Calculations on orthorhombic TiC2O6 in C222, no. 21 with DFT (PBE) yield a density of 2.665 g/cm³, a mean distance to the nearest neighbour of 1.429 Å, a lattice constant a of 4.290 Å, a lattice constant b of 9.037 Å, a lattice constant c of 5.398 Å and a mean distance from the C site to its 4 nearest neighbours of 1.398 Å. With PBEsol+U, we obtain for Rb2MnTe2 in Ibam (at 4 GPa) a largest spin moment on one atom of 4.381 μB. With DFT (PBEsol), we obtain for monoclinic NiPd in C2/m, no. 12 a density of states within about 0.2 eV of the Fermi level of 1.588 states/eV per atom, a mean Fermi velocity of 2.298 10⁵ m/s, a spin polarisation near the Fermi level of -78.83 % and a largest spin moment on one atom of 0.846 μB. With MACE-MPA-0+D3(BJ) (machine-learned potential), we obtain for trigonal In3P2As in P3m1, no. 156 (P3m1 order with 33% unlike pairs) a formation energy of -0.2 eV per atom.